Computed values

[GGA-PBEsol] Ge2N2O (Cmc2_1, No. 36), -1% uniaxial strain along [010]: wavenumber of the lowest-lying optical phonon at the Brillouin zone centre (negative if imaginary) = 136.5 1/cm, average ε∞ = 4.114, n∞ (orientational average) = 2.028 [observed: Ge2N2O (phase not stated): refractive index = 1.8 (film, GeO2 layer nitrided by long ammonia anneal)]
[r²SCAN] AgBN4Si4 (P-43m, No. 215): wavenumber of the lowest-lying optical phonon at the Brillouin zone centre (negative if imaginary) = -47.49 1/cm
[LDA] ordered GeTe0.5Se0.5 (P4/mmm, No. 123): wavenumber of the lowest-lying optical phonon at the Brillouin zone centre (negative if imaginary) = -98.44 1/cm
[rVV10] ZnSnSeTe (P3m1): wavenumber of the lowest-lying optical phonon at the Brillouin zone centre (negative if imaginary) = 20.23 1/cm
[BLYP] iron diboride (P6/mmm, No. 191), on the lattice of TaB2: wavenumber of the lowest-lying optical phonon at the Brillouin zone centre (negative if imaginary) = 185.4 1/cm
[LDA] InTlH6 (Fm-3m): wavenumber of the lowest-lying optical phonon at the Brillouin zone centre (negative if imaginary) = 150.1 1/cm
[GGA-PBEsol] MnSiZn (P4/nmm, No. 129) (remark: not the ground state): wavenumber of the lowest-lying optical phonon at the Brillouin zone centre (negative if imaginary) = 114.3 1/cm
[MACE-MPA-0 (machine-learned potential)] BaMgBiTaO6 (F-43m): wavenumber of the lowest-lying optical phonon at the Brillouin zone centre (negative if imaginary) = -241.6 1/cm
[GFN1-xTB (tight binding)] ordered Ga0.8Al0.2As (I-4, No. 82): wavenumber of the lowest-lying optical phonon at the Brillouin zone centre (negative if imaginary) = 72.94 1/cm
[PET-OMAD-S (machine-learned potential)] Na4Al3Ge (Pmm2): wavenumber of the lowest-lying optical phonon at the Brillouin zone centre (negative if imaginary) = 38.69 1/cm
[LDA] Hf2ZrCo3 (P4/mmm) (remark: doubtful): wavenumber of the lowest-lying optical phonon at the Brillouin zone centre (negative if imaginary) = 55.94 1/cm
[GGA-PBEsol] MoPtTi (Cmmm): wavenumber of the lowest-lying optical phonon at the Brillouin zone centre (negative if imaginary) = 81.77 1/cm